First-principles data

Within PBEsol, Li₂PbSn (space group P4/mmm) (under uniaxial strain of +3% in the [110] direction) (remark: doubtful: the k-mesh, or the interpolation on it, may be too coarse) is found to have an electronic DOS in a window of about ±0.2 eV centered on the Fermi energy of 0.389 states/eV per atom and an average Fermi velocity of 9.986 10⁵ m/s.
Within PBEsol, a nanosheet of W₂S₃Se (ε_biax = +3% in plane) (remark: doubtful) is found to have a valence band maximum below the vacuum level of 5.30 eV.